Formula  Case  Theory  Remark  Result
Sn(OH) → Sn + OH (gas phase)  -  PBE0-D3(BJ)//ωB97X-D3(BJ)  not checked against measurements; an atom's spin-orbit lowering may be too small  bond dissociation energy at 0 K 3.63 eV
an O vacancy holding one H in amorphous Ga2O3  charge +1, with H bonded to Ga at 1.62 Å, Ga at 2.04 Å, Ga at 2.18 Å, and 2.44 Å from the nearest O  r2SCAN meta-GGA  a learned potential made the glass; this method's wavenumbers just missed their lab check  highest harmonic wavenumber of H 1704 cm-1; Bader charge of H -0.49 e
interstitial O near the interface of amorphous Al2O3 on amorphous InGaZnO4  5.3 Å into the amorphous InGaZnO4 from interface 2, bonded to 1 Ga + 1 O + 1 Zn at charge +2, bonded to 1 Ga + 2 In at charge -2  r2SCAN meta-GGA  one site in one model; the same calculation in HSE06 missed its lab check  effective correlation energy U (charge 0) 0.49 eV
Te-doped 3C-SiC (F-43m) with 3.7% of the Si sites substituted (1.8×10²¹ cm⁻³)  periodic array of neutral dopants, at the undoped r2SCAN lattice, site symmetry -43m, no spin-orbit coupling  LAK on r²SCAN geometries  not checked against measurements; another form is close in energy, and other methods may prefer it  Fermi level above the conduction band edge (undoped host with as many electrons in rigid bands) 1.035 eV; density of states at the Fermi level (undoped host with as many electrons in rigid bands) 6.2e+21 per eV per cm³
amorphous HfO2 with 6.7 OH per nm²  C atom (bonded to 3 H and O) of intact adsorbed MeOH, coverage 0.84 per nm²  HSE06 ΔSCF on r²SCAN+rVV10 geometries  not checked against measurements; one small patch, and a learned potential made the glass  core-level C 1s binding-energy shift (relative to C bonded to 3 H and O in gaseous MeOH) -1.21 eV
free pair of neutral lithium and boron atoms  lowest electronic state found  scalar-relativistic r²SCAN  -  highest occupied orbital energy (0.6 Å apart) -6.41 eV; highest occupied orbital energy (0.7 Å apart) -6.20 eV; highest occupied orbital energy (0.8 Å apart) -6.14 eV; highest occupied orbital energy (0.9 Å apart) -6.22 eV; highest occupied orbital energy (1 Å apart) -5.97 eV; highest occupied orbital energy (1.1 Å apart) -5.46 eV
a-Si₂N₂O  reaction Si-O + HBr → Si-Br + H-O of one molecule with one Si-O bond, at one 1.63 Å bond picked for a low transition state and for a low product, with the attacked Si bonded to 3 O and 1 N, and the leaving O to 2 Si at an angle of 120° to the bond  rev-vdW-DF2 on r²SCAN+rVV10 geometries  the same calculation in r2SCAN+rVV10 missed its lab check on reaction energies; a learned potential made the glass; the attacked bond doesn't fully break  reaction energy (from the free gas and the empty glass, negative if favourable) -0.09 eV
CN(ads) → C(ads) + N(ads) on Ir(111) covered with 3.9 C atoms nm⁻²  1.03 nm² cell  rev-vdW-DF2  the barrier may be too high, as the path starts above the reactants' lowest state; the layer rearranges into a higher form than its reference, and a lower one may exist; the search may have missed a lower arrangement of the layer  C-N distance in the transition state (breaking bond) 1.81 Å; magnitude of the transition state's imaginary frequency (rigid slab) 442 cm-1; net Bader charge on the adsorbate in the transition state -0.90 e; zero-point correction to the forward barrier -0.08 eV
reduced-density amorphous InGaZnO₄ (ρ = 5.53 g cm⁻³)  Ga atom (neighbours O at 1.82, 1.82, 1.89 and 1.89 Å; nearest metal Zn at 2.90 Å; 4.36 Å from the defect) at interstitial H (charge 0; as H on metal; nearest metals Zn at 1.8 Å, In at 2.2 Å, In at 3.0 Å, Zn at 3.1 Å and Zn at 3.3 Å)  r2SCAN meta-GGA  a learned potential made the glass; the structure isn't a minimum in HSE06; this method's Ga and In couplings were 30 to 70% too small in two measured radicals; the isotropic part lacks core polarization; this form is never the stable one in HSE06  isotropic ⁶⁹Ga hyperfine coupling 12.8 MHz; principal ⁶⁹Ga hyperfine value (smallest in size) 10.6 MHz; principal ⁶⁹Ga hyperfine value (middle in size) 10.9 MHz; principal ⁶⁹Ga hyperfine value (largest in size) 16.8 MHz
amorphous phase of In-Ga-Zn-O with 3:1:1 cation stoichiometry  hydroxyl's O at interstitial H (charge +1)  r²SCAN with half a core hole  such values missed their lab check; a learned potential made the glass; some sites include a lasting rearrangement of the glass  centroid of the O K-edge absorption (over 528 to 548 eV, with 1 eV broadening, calibrated to ZnO's measured peak, highest of 16 sites) 540.20 eV; scatter (1σ) of the centroid of the O K-edge absorption (over 16 sites) 0.24 eV; shift of the onset of the O K-edge absorption (relative to the same atom without the defect, mean over 16 sites) 2.09 eV; shift of the onset of the O K-edge absorption (relative to the same atom without the defect, lowest of 16 sites) 1.08 eV; shift of the onset of the O K-edge absorption (relative to the same atom without the defect, highest of 16 sites) 2.67 eV; scatter (1σ) of the shift of the onset of the O K-edge absorption (over 16 sites) 0.39 eV
interstitial O in amorphous In-Ga oxide (In:Ga = 1:1)  at a site where it rests at charge 0 as a peroxide ion, with O bonded to Ga at 2.00 Å, In at 2.16 Å, and O bonded to In at 2.22 Å, In at 2.34 Å, In at 2.53 Å, Fermi level at the conduction band minimum, against ½O2  r2SCAN meta-GGA  a learned potential made the glass; not checked against measurements, and a related check on crystals missed; a single hole may be bound too weakly; one site in one model  formation energy (charge -1) 0.46 eV
Rh(111) with subsurface interstitial O  the most weakly bound atom of an adsorbed layer of 5.3 O atoms/nm² (3 per cell), with the others left on the surface, most stable site up to 2.15 Å deep  rev-vdW-DF2  -  vibrational frequency of O in the fixed host (lowest of three modes) 506 cm⁻¹; vibrational frequency of O in the fixed host (middle of three modes) 599 cm⁻¹; vibrational frequency of O in the fixed host (highest of three modes) 627 cm⁻¹